Q: What does r²SCAN+rVV10 give for the short-circuited Fe/KNbO3/Fe heterostructure (tetragonal P4mm film, all layers (001)-oriented) (17 cation planes thick, ending in KO, bcc Fe strained to fit the film, abrupt single-domain model) (remark: not checked against measurements)?
A: The out-of-plane lattice strain in the center of the film relative to bulk under the same in-plane strain is -1.2 % and the mean out-of-plane polar cation–anion off-centring in the bulk material is 0.14 Å.

Task: estimate the r²SCAN ΔSCF on r²SCAN+rVV10 geometries result for a C atom (in C3H10HfNO2; bonded to 3 H and N) of the adsorbed product of the step O-Hf(NEtMe)2(OH)* + H2O → O-Hf(NEtMe)(OH)2* + HNEtMe (earlier: Hf(NEtMe)4 binds at O-H and loses NEtMe as HNEtMe, then H2O replaces the grafted group's NEtMe with OH, releasing HNEtMe) on α-cristobalite SiO2(101) with 4.9 single silanols per nm² (coverage 0.61 per nm²) (remark: not checked against measurements; the product may have lower forms).
Answer: core-level C 1s binding-energy shift relative to C bonded to 3 H and N in gaseous Hf(NEtMe)4, a mean over 4 such atoms 0.46 eV, C 1s ΔE_i, initial-state part, relative to C bonded to 3 H and N in gaseous Hf(NEtMe)4, averaged over 4 such atoms 0.78 eV and screening contribution to the C 1s CLS relative to gas-phase TEMAHf (C bonded to 3 H and N, averaged over 4 such atoms) -0.32 eV

Q: What does r²SCAN + T-matrix and Boltzmann transport give for Co replacing B in c-BN (neutral, 2 unpaired electrons, 1e20 defects/cm³) (remark: this method missed its lab check; leaves out scattering by the defect's spin or reorientation; rough, as its electronic state depends on the k-points; the force constants are rough)?
A: The average defect scattering rate of 3 THz phonons from mass contrast alone is 0.40 ns⁻¹, the average defect scattering rate of 4 THz phonons from mass contrast alone is 1.5 ns⁻¹, the average defect scattering rate of 6 THz phonons from mass contrast alone is 15 ns⁻¹, the average defect scattering rate of 8 THz phonons from mass contrast alone is 160 ns⁻¹, the average defect scattering rate of 12 THz phonons from mass contrast alone is 140 ns⁻¹ and the average defect scattering rate of 16 THz phonons from mass contrast alone is 68 ns⁻¹.

Task: estimate the harmonic transition-state theory on optB88-vdW//rev-vdW-DF2 result for TiF4* + SiI3* -> TiF3* + SiFI3* on Si/Ti-terminated Ti5Si3 (0001) (remark: the same calculation in rev-vdW-DF2 missed its lab check on barriers; the program warned about an electronic state).
Answer: log10 of the forward rate constant in site⁻¹ s⁻¹ at 200 °C and unit coverages -6.4, log10 of the forward rate constant in site⁻¹ s⁻¹ at 300 °C and unit coverages -3.0, log10 of the forward rate constant in site⁻¹ s⁻¹ at 400 °C and unit coverages -0.6 and log10 of the backward rate constant in site⁻¹ s⁻¹ at 300 °C and unit coverages 11.0

Q: What does HSE06 on r²SCAN geometries give for V-doped Si (Fd-3m, 3.12 at.% substitutional V, 1.5×10²¹ cm⁻³) (periodic array of neutral dopants, at the undoped r2SCAN lattice, no spin-orbit coupling) (remark: not checked against measurements; its carriers are neither clearly free nor bound; the valence band edge is ill-defined)?
A: The majority-spin V d level center in the VB relative to the VBM is -1.13 eV, the bottom of the majority-spin V d level in the valence band (above the valence band edge) is -1.53 eV, the upper edge of the V d states within the valence band in the majority-spin channel, referred to the VBM is -0.79 eV, the V d level filling (majority spin, valence band) is 100 % and the share on V of the majority-spin V d level in the valence band is 51 %.

Task: estimate the binary-encounter-Bethe (BEB) theory on G0W0 levels//ωB97X-D3(BJ) result for gaseous AlMe2(SH) (name: dimethyl(sulfanyl)aluminium) (remark: this method missed its lab check).
Answer: peak total electron-impact ionisation cross-section 14.0 Å²

Task: estimate the RPBE//rev-vdW-DF2 result for the reaction 5 AlH3(N(CH3)3)(g) + Ni(CH2CHCH2)2(g) → NiAl3(s) + 2 AlH2(CH2CHCH2)(g) + 5 N(CH3)3(g) + 11/2 H2(g) (remark: this method missed its lab check, putting depositions too far uphill).
Answer: reaction energy from total electronic energies -1.67 eV, thermodynamic driving force as ΔG of reaction at 200 °C, each gas at 1 bar -5.99 eV, thermodynamic driving force as ΔG of reaction at 300 °C, each gas at 1 bar -6.82 eV and thermodynamic driving force as ΔG of reaction at 400 °C, each gas at 1 bar -7.65 eV

Q: What does PBEsol on r²SCAN+rVV10 geometries give for a free-standing (011) film of 8 cation layers cut from polar orthorhombic (Pca21) ZrO2 (polar axis c, bare) (remark: not checked against measurements; includes the effect of the field from its faces' net charge; it may have no barrier to the lower form; only metastable)?
A: The surface excess energy per unit area relative to the parent crystal, averaged over both sides is 1.573 J/m2 and the ΔE_tot w.r.t. the bulk P21/c phase is 516.7 meV per cation.

Task: estimate the PBEsol ΔSCF on r²SCAN+rVV10 geometries result for a C atom (bonded to H and 2 O, and to N of the surface) of intact adsorbed HCOOH on bare GaN(10-10) (coverage 1.01 per nm²) (remark: not checked against measurements; at best metastable, as a reacted form is lower).
Answer: ΔE_b(C 1s) relative to the C site with bonds to H and 2 O in an isolated HCOOH molecule -3.00 eV

Task: estimate the r²SCAN with semicore states result for a Zn atom (bonded to 4 O at 1.94 to 2.00 Å) (the lower in coupling of 2 such) in amorphous indium zinc oxide with an atomic In:Zn ratio of 1:5 (defect-free, quenched sample 3) (remark: such values missed their lab check; a learned potential made the glass).
Answer: zinc-67 quadrupolar coupling C_Q -11.4 MHz

Task: estimate the ωB97M-V/SMD//B3LYP-D4 result for the SiF3-NHSiH3 + H2O reaction in aqueous solution (Si–N cleavage, silicon nitride cluster model) (4 further explicit waters, in pure water, associative path) (remark: this method missed its lab check).
Answer: E_elec(PC) rel. to isolated reactants -113.6 kJ/mol

Task: estimate the optB88-vdW//rev-vdW-DF2 result for Rh(100) with adsorbed O2 (remark: the same calculation in rev-vdW-DF2 missed its lab check).
Answer: adsorption energy E_ads (negative = bound) -1.97 eV and formation energy relative to H2O(g) and H2(g) 2.80 eV

Q: What does r²SCAN+rVV10 give for a wurtzite Al0.75Y0.25N(0001) capacitor with Hf(0001) electrodes under short-circuit boundary conditions (8 cation planes thick, ordered alloy with zigzag chains of the rarer cation, hcp Hf strained to fit the film, single domain) (remark: this method missed its lab check; the electrode is strained by up to 5.0%; an interface reacted; includes any change in the interface's bonding)?
A: The Δφ_Bn on switching P from pointing toward the electrode to pointing away from it is -0.55 eV and the effective screening length λ_eff is -0.020 Å.

Task: estimate the LAK on r²SCAN geometries result for GaAs (F-43m) with Zr on 3.12% of the Ga sites (6.9×10²⁰ cm⁻³) (periodic array of neutral dopants, at the undoped r2SCAN lattice, no spin-orbit coupling) (remark: not checked against measurements).
Answer: calculated average energy above E_v of the dopant-induced gap band in the majority-spin channel 1.31 eV, calculated lower edge of the spin-up (majority) impurity band in the bandgap relative to E_V 1.20 eV, calculated top of the majority-spin in-gap impurity band relative to the VBM 1.41 eV, occupancy of the majority-spin in-gap impurity band 50 %, dopant (Zr) contribution to the spin-majority defect band in the gap 70 % and in-gap IB weight on the NN atoms of Zr (majority spin, ↑) 4 %

Q: What does r²SCAN+rVV10 give for one Xe atom in SiBCN (amorphous, 8 at% H, model formula Si28B24N54C8H10) (at one cell's bottleneck, in a ring of 5 Si, 4 B, 1 C and 8 N atoms, centred 1.65 Å from the nearest atom of the undisturbed glass, closest contact Xe to H 2.00 Å) (remark: the glass is a bond-switching model)?
A: The hop length is 3.7 Å, the largest net host-atom displacement for the hop across the barrier is 1.4 Å, the saddle-point energy of that single hop relative to its higher-energy endpoint (lower-precision settings) is 0.38 eV and the saddle-point energy of that single hop relative to its lower-energy endpoint (lower-precision settings) is 2.18 eV.

Q: What does r²SCAN+rVV10 with HSE06 band edges give for Ru at an interstitial site in Al2 As1 Sb1 (P-4m2) (an ordered alloy) (remark: a lower state may be missing; such peaks were too low in GaN)?
A: The free-to-bound emission peak (radiative hole capture, initial q = 0) is 0.74 eV.